Simulation summary

When YSn2 (Cmcm) (r2SCAN structure, axes c < a < b) is calculated with HSE06 + Boltzmann transport with a constant mean free path (remark: the same calculation in r2SCAN missed its lab check; the mean Hall coefficient's sign depends on the scattering that is assumed), the ordinary weak-field Hall coefficient at 295 K (negative if electron-like) (field along a) is 0.529 ×10⁻¹⁰ m³/C, the ordinary weak-field Hall coefficient at 295 K (negative if electron-like) (field along b) is 0.543 ×10⁻¹⁰ m³/C, the ordinary weak-field Hall coefficient at 295 K (negative if electron-like) (field along c) is 0.596 ×10⁻¹⁰ m³/C and the ordinary weak-field Hall coefficient at 295 K (negative if electron-like) (averaged over directions) is 0.556 ×10⁻¹⁰ m³/C.

When D022 HfGa3 (I4/mmm, no. 139) (after r2SCAN structural relaxation) is calculated with r2SCAN + Boltzmann transport with a constant mean free path (remark: this method missed its lab check; the mean Hall coefficient's sign depends on the scattering that is assumed), the ordinary weak-field Hall coefficient at 295 K (negative if electron-like) (field along a) is 2.30 ×10⁻¹⁰ m³/C, the ordinary weak-field Hall coefficient at 295 K (negative if electron-like) (field along c) is 2.43 ×10⁻¹⁰ m³/C and the ordinary weak-field Hall coefficient at 295 K (negative if electron-like) (averaged over directions) is 2.34 ×10⁻¹⁰ m³/C.

When L12 ZrPt3 (after r2SCAN structural relaxation) is calculated with r2SCAN with spin–orbit coupling + Boltzmann transport with a constant mean free path (remark: the same calculation in r2SCAN missed its lab check; the mean Hall coefficient's sign depends on the scattering that is assumed), the ordinary weak-field Hall coefficient at 295 K (negative if electron-like) is -33.9 ×10⁻¹⁰ m³/C.

When γ-TiAl (P4/mmm, no. 123) is calculated with r2SCAN + Boltzmann transport with electron-phonon scattering (remark: this method missed its lab check on Hall coefficients for a constant mean free path), the ordinary weak-field Hall coefficient at 295 K (negative if electron-like) (field along a) is -1.49 ×10⁻¹⁰ m³/C, the ordinary weak-field Hall coefficient at 295 K (negative if electron-like) (field along c) is -0.275 ×10⁻¹⁰ m³/C, the ordinary weak-field Hall coefficient at 295 K (negative if electron-like) (averaged over directions) is -1.08 ×10⁻¹⁰ m³/C and the phonon-limited Hall mobility at 295 K (from the means over directions) is 6.6 cm²/(V s).

We ran PBEsol + Boltzmann transport with a constant mean free path on Y2Au2In (P4/mbm) (r2SCAN structure) (remark: the same calculation in r2SCAN missed its lab check; the mean Hall coefficient's sign depends on the scattering that is assumed; so anisotropic that a polycrystal's value can lie far from the mean) and found that its ordinary weak-field Hall coefficient at 295 K (negative if electron-like) (field along a) is 1.32 ×10⁻¹⁰ m³/C, its ordinary weak-field Hall coefficient at 295 K (negative if electron-like) (field along c) is -1.17 ×10⁻¹⁰ m³/C and its ordinary weak-field Hall coefficient at 295 K (negative if electron-like) (averaged over directions) is 0.493 ×10⁻¹⁰ m³/C.

When NaPd3O4 (Pm-3n, no. 223) (after r2SCAN structural relaxation) is calculated with HSE06 + Boltzmann transport with a constant mean free path (remark: the same calculation in r2SCAN missed its lab check), the ordinary weak-field Hall coefficient at 295 K (negative if electron-like) is 0.994 ×10⁻¹⁰ m³/C.

We ran HSE06 + Boltzmann transport with a constant mean free path on Cu3Au-type Pt3Zn (after r2SCAN structural relaxation) (remark: the same calculation in r2SCAN missed its lab check) and found that its ordinary weak-field Hall coefficient at 295 K (negative if electron-like) is 0.276 ×10⁻¹⁰ m³/C.

When Rh3P2 (P-4m2) (r2SCAN structure) is calculated with LAK + Boltzmann transport with a constant relaxation time (remark: the same calculation in r2SCAN missed its lab check on Hall coefficients for a constant mean free path; the lattice has imaginary phonons at 295 K in one or more functionals), the ordinary weak-field Hall coefficient at 295 K (negative if electron-like) (field along a) is 1.02 ×10⁻¹⁰ m³/C, the ordinary weak-field Hall coefficient at 295 K (negative if electron-like) (field along c) is -1.15 ×10⁻¹⁰ m³/C and the ordinary weak-field Hall coefficient at 295 K (negative if electron-like) (averaged over directions) is 0.296 ×10⁻¹⁰ m³/C.

When LuAu2In (Fm-3m, no. 225) (after r2SCAN structural relaxation) is calculated with LAK + Boltzmann transport with a constant mean free path (remark: the same calculation in r2SCAN missed its lab check; the mean Hall coefficient's sign depends on the scattering that is assumed), the ordinary weak-field Hall coefficient at 295 K (negative if electron-like) is 0.943 ×10⁻¹⁰ m³/C.

We ran r2SCAN with spin–orbit coupling + Boltzmann transport with a constant mean free path on KAu3Sn3 (Pmmn, no. 59) (crystal structure from r²SCAN, cell edges a, b, c in order of increasing length) (remark: the same calculation in r2SCAN missed its lab check) and found that its ordinary weak-field Hall coefficient at 295 K (negative if electron-like) (field along a) is 0.876 ×10⁻¹⁰ m³/C, its ordinary weak-field Hall coefficient at 295 K (negative if electron-like) (field along b) is -2.07 ×10⁻¹⁰ m³/C, its ordinary weak-field Hall coefficient at 295 K (negative if electron-like) (field along c) is -1.22 ×10⁻¹⁰ m³/C and its ordinary weak-field Hall coefficient at 295 K (negative if electron-like) (averaged over directions) is -0.805 ×10⁻¹⁰ m³/C.

We ran PBEsol + Boltzmann transport with a constant relaxation time on Cd3In (Pm-3m) (r2SCAN structure) (remark: the same calculation in r2SCAN missed its lab check on Hall coefficients for a constant mean free path; the lattice has imaginary phonons at 295 K in one or more functionals) and found that its ordinary weak-field Hall coefficient at 295 K (negative if electron-like) is -0.683 ×10⁻¹⁰ m³/C.

When ZrBe5 (P6/mmm, no. 191) (after r2SCAN structural relaxation) is calculated with r2SCAN + Boltzmann transport with a constant mean free path (remark: this method missed its lab check), the ordinary weak-field Hall coefficient at 295 K (negative if electron-like) (field along a) is 6.78 ×10⁻¹⁰ m³/C, the ordinary weak-field Hall coefficient at 295 K (negative if electron-like) (field along c) is 8.31 ×10⁻¹⁰ m³/C and the ordinary weak-field Hall coefficient at 295 K (negative if electron-like) (averaged over directions) is 7.29 ×10⁻¹⁰ m³/C.

When B1 HfN (after r2SCAN structural relaxation) is calculated with HSE06 + Boltzmann transport with a constant mean free path (remark: the same calculation in r2SCAN missed its lab check), the ordinary weak-field Hall coefficient at 295 K (negative if electron-like) is -1.18 ×10⁻¹⁰ m³/C.

When SrMgIn3 (I-4m2, no. 119) (after r2SCAN structural relaxation) is calculated with r2SCAN + Boltzmann transport with a constant relaxation time (remark: this method missed its lab check on Hall coefficients for a constant mean free path; so anisotropic that a polycrystal's value can lie far from the mean), the ordinary weak-field Hall coefficient at 295 K (negative if electron-like) (field along a) is 0.788 ×10⁻¹⁰ m³/C, the ordinary weak-field Hall coefficient at 295 K (negative if electron-like) (field along c) is -0.465 ×10⁻¹⁰ m³/C and the ordinary weak-field Hall coefficient at 295 K (negative if electron-like) (averaged over directions) is 0.370 ×10⁻¹⁰ m³/C.

We ran PBEsol + Boltzmann transport with a constant relaxation time on RhSn2 (Cmce, no. 64) (r2SCAN-relaxed structure, b < c < a) (remark: the same calculation in r2SCAN missed its lab check on Hall coefficients for a constant mean free path; so anisotropic that a polycrystal's value can lie far from the mean) and found that its ordinary weak-field Hall coefficient at 295 K (negative if electron-like) (field along a) is -1.70 ×10⁻¹⁰ m³/C, its ordinary weak-field Hall coefficient at 295 K (negative if electron-like) (field along b) is 6.88 ×10⁻¹⁰ m³/C, its ordinary weak-field Hall coefficient at 295 K (negative if electron-like) (field along c) is 5.16 ×10⁻¹⁰ m³/C and its ordinary weak-field Hall coefficient at 295 K (negative if electron-like) (averaged over directions) is 3.45 ×10⁻¹⁰ m³/C.

When YRh3Si2 (Imma, no. 74) (crystal structure from r2SCAN, cell edges c, a, b in order of increasing length) is calculated with HSE06 + Boltzmann transport with a constant relaxation time (remark: the same calculation in r2SCAN missed its lab check on Hall coefficients for a constant mean free path; a component's sign depends on the scattering that is assumed; so anisotropic that a polycrystal's value can lie far from the mean), the ordinary weak-field Hall coefficient at 295 K (negative if electron-like) (field along a) is 17.3 ×10⁻¹⁰ m³/C, the ordinary weak-field Hall coefficient at 295 K (negative if electron-like) (field along b) is 39.1 ×10⁻¹⁰ m³/C, the ordinary weak-field Hall coefficient at 295 K (negative if electron-like) (field along c) is 46.3 ×10⁻¹⁰ m³/C and the ordinary weak-field Hall coefficient at 295 K (negative if electron-like) (averaged over directions) is 34.3 ×10⁻¹⁰ m³/C.

When L21 Ni2CuSb (after r2SCAN structural relaxation) is calculated with HSE06 + Boltzmann transport with a constant relaxation time (remark: the same calculation in r2SCAN missed its lab check on Hall coefficients for a constant mean free path; the lattice has imaginary phonons at 295 K in one or more functionals), the ordinary weak-field Hall coefficient at 295 K (negative if electron-like) is 0.411 ×10⁻¹⁰ m³/C.

When YMo6Se8 (R-3) (r2SCAN structure) is calculated with PBEsol + Boltzmann transport with a constant relaxation time (remark: the same calculation in r2SCAN missed its lab check on Hall coefficients for a constant mean free path; the mean Hall coefficient's sign depends on the scattering that is assumed; so anisotropic that a polycrystal's value can lie far from the mean), the ordinary weak-field Hall coefficient at 295 K (negative if electron-like) (field along a) is 11.9 ×10⁻¹⁰ m³/C, the ordinary weak-field Hall coefficient at 295 K (negative if electron-like) (field along c) is 12.3 ×10⁻¹⁰ m³/C and the ordinary weak-field Hall coefficient at 295 K (negative if electron-like) (averaged over directions) is 12.1 ×10⁻¹⁰ m³/C.

We ran r2SCAN with spin–orbit coupling + Boltzmann transport with a constant relaxation time on IrO2 (P42/mnm, no. 136) (after r2SCAN structural relaxation) (remark: the same calculation in r2SCAN missed its lab check on Hall coefficients for a constant mean free path) and found that its ordinary weak-field Hall coefficient at 295 K (negative if electron-like) (field along a) is 3.01 ×10⁻¹⁰ m³/C, its ordinary weak-field Hall coefficient at 295 K (negative if electron-like) (field along c) is -2.85 ×10⁻¹⁰ m³/C and its ordinary weak-field Hall coefficient at 295 K (negative if electron-like) (averaged over directions) is 1.05 ×10⁻¹⁰ m³/C.

When Y3Pd4 (R-3, no. 148) (after r2SCAN structural relaxation) is calculated with r2SCAN + Boltzmann transport with a constant mean free path (remark: this method missed its lab check; the mean Hall coefficient's sign depends on the scattering that is assumed; the bands' parts of the mean Hall coefficient nearly cancel, so unequal scattering could change even its sign), the ordinary weak-field Hall coefficient at 295 K (negative if electron-like) (field along a) is 0.065 ×10⁻¹⁰ m³/C, the ordinary weak-field Hall coefficient at 295 K (negative if electron-like) (field along c) is 2.10 ×10⁻¹⁰ m³/C and the ordinary weak-field Hall coefficient at 295 K (negative if electron-like) (averaged over directions) is 0.743 ×10⁻¹⁰ m³/C.

When La3Se4 (I-43d) (r2SCAN structure) is calculated with HSE06 + Boltzmann transport with a constant relaxation time (remark: the same calculation in r2SCAN missed its lab check on Hall coefficients for a constant mean free path; without dispersion, so weakly bound layers or chains may lie too far apart), the ordinary weak-field Hall coefficient at 295 K (negative if electron-like) is -13.0 ×10⁻¹⁰ m³/C.

We ran RPBE + Boltzmann transport with electron-phonon scattering on half-Heusler YAuPb (remark: the same calculation in r2SCAN missed its lab check on Hall coefficients for a constant mean free path; it has a gap, or nearly one, in some functional, so may be no metal; may not be converged; the functionals disagree on the Hall coefficient's sign) and found that its ordinary weak-field Hall coefficient at 295 K (negative if electron-like) is 17.6 ×10⁻¹⁰ m³/C and its phonon-limited Hall mobility at 295 K is 11 cm²/(V s).

We ran r2SCAN + Boltzmann transport with a constant mean free path on K4Au7Ge2 (R-3m, no. 166) (after r2SCAN structural relaxation) (remark: this method missed its lab check) and found that its ordinary weak-field Hall coefficient at 295 K (negative if electron-like) (field along a) is -3.12 ×10⁻¹⁰ m³/C, its ordinary weak-field Hall coefficient at 295 K (negative if electron-like) (field along c) is -24.0 ×10⁻¹⁰ m³/C and its ordinary weak-field Hall coefficient at 295 K (negative if electron-like) (averaged over directions) is -10.1 ×10⁻¹⁰ m³/C.

When Nb3Rh (Pm-3n) (r2SCAN structure) is calculated with PBEsol + Boltzmann transport with a constant relaxation time (remark: the same calculation in r2SCAN missed its lab check on Hall coefficients for a constant mean free path), the ordinary weak-field Hall coefficient at 295 K (negative if electron-like) is -0.098 ×10⁻¹⁰ m³/C.

When L12 Pt3In (Pm-3m, no. 221) is calculated with PBEsol + Boltzmann transport with electron-phonon scattering (remark: the same calculation in r2SCAN missed its lab check on Hall coefficients for a constant mean free path), the ordinary weak-field Hall coefficient at 295 K (negative if electron-like) is 3.49 ×10⁻¹⁰ m³/C and the phonon-limited Hall mobility at 295 K is 18 cm²/(V s).

When Pd5HgP (P4/mmm, no. 123) (after r2SCAN structural relaxation) is calculated with r2SCAN with spin–orbit coupling + Boltzmann transport with a constant relaxation time (remark: the same calculation in r2SCAN missed its lab check on Hall coefficients for a constant mean free path; the mean Hall coefficient's sign depends on the scattering that is assumed), the ordinary weak-field Hall coefficient at 295 K (negative if electron-like) (field along a) is 0.331 ×10⁻¹⁰ m³/C, the ordinary weak-field Hall coefficient at 295 K (negative if electron-like) (field along c) is -1.83 ×10⁻¹⁰ m³/C and the ordinary weak-field Hall coefficient at 295 K (negative if electron-like) (averaged over directions) is -0.389 ×10⁻¹⁰ m³/C.

When Sc5Pt9Si7 (P-6, no. 174) (after r2SCAN structural relaxation) is calculated with HSE06 + Boltzmann transport with a constant mean free path (remark: the same calculation in r2SCAN missed its lab check; so anisotropic that a polycrystal's value can lie far from the mean), the ordinary weak-field Hall coefficient at 295 K (negative if electron-like) (field along a) is 32.5 ×10⁻¹⁰ m³/C, the ordinary weak-field Hall coefficient at 295 K (negative if electron-like) (field along c) is -22.8 ×10⁻¹⁰ m³/C and the ordinary weak-field Hall coefficient at 295 K (negative if electron-like) (averaged over directions) is 14.1 ×10⁻¹⁰ m³/C.

We ran HSE06 + Boltzmann transport with a constant mean free path on L21 ScPd2Ga (after r2SCAN structural relaxation) (remark: the same calculation in r2SCAN missed its lab check; the lattice has imaginary phonons at 295 K in one or more functionals) and found that its ordinary weak-field Hall coefficient at 295 K (negative if electron-like) is 0.967 ×10⁻¹⁰ m³/C.

When Heusler MgNi2In (Fm-3m) is calculated with PBEsol + Boltzmann transport with electron-phonon scattering (remark: the same calculation in r2SCAN missed its lab check on Hall coefficients for a constant mean free path; the functionals disagree on the Hall coefficient's sign), the ordinary weak-field Hall coefficient at 295 K (negative if electron-like) is -0.233 ×10⁻¹⁰ m³/C and the phonon-limited Hall mobility at 295 K is 3.8 cm²/(V s).

When Zr5Ge3 (P63/mcm, no. 193) (after r2SCAN structural relaxation) is calculated with HSE06 + Boltzmann transport with a constant relaxation time (remark: the same calculation in r2SCAN missed its lab check on Hall coefficients for a constant mean free path), the ordinary weak-field Hall coefficient at 295 K (negative if electron-like) (field along a) is 1.45 ×10⁻¹⁰ m³/C, the ordinary weak-field Hall coefficient at 295 K (negative if electron-like) (field along c) is 15.5 ×10⁻¹⁰ m³/C and the ordinary weak-field Hall coefficient at 295 K (negative if electron-like) (averaged over directions) is 6.12 ×10⁻¹⁰ m³/C.

We ran HSE06 + Boltzmann transport with a constant mean free path on IrSb (P63/mmc) (r2SCAN structure) (remark: the same calculation in r2SCAN missed its lab check; the lattice has imaginary phonons at 295 K in one or more functionals; a component's sign depends on the scattering that is assumed) and found that its ordinary weak-field Hall coefficient at 295 K (negative if electron-like) (field along a) is -0.212 ×10⁻¹⁰ m³/C, its ordinary weak-field Hall coefficient at 295 K (negative if electron-like) (field along c) is 1.11 ×10⁻¹⁰ m³/C and its ordinary weak-field Hall coefficient at 295 K (negative if electron-like) (averaged over directions) is 0.230 ×10⁻¹⁰ m³/C.

We ran r2SCAN with spin–orbit coupling + Boltzmann transport with a constant mean free path on YNiGa2 (Cmcm, no. 63) (r2SCAN-relaxed structure, a < c < b) (remark: the same calculation in r2SCAN missed its lab check; so anisotropic that a polycrystal's value can lie far from the mean) and found that its ordinary weak-field Hall coefficient at 295 K (negative if electron-like) (field along a) is 0.023 ×10⁻¹⁰ m³/C, its ordinary weak-field Hall coefficient at 295 K (negative if electron-like) (field along b) is 4.73 ×10⁻¹⁰ m³/C, its ordinary weak-field Hall coefficient at 295 K (negative if electron-like) (field along c) is 2.70 ×10⁻¹⁰ m³/C and its ordinary weak-field Hall coefficient at 295 K (negative if electron-like) (averaged over directions) is 2.49 ×10⁻¹⁰ m³/C.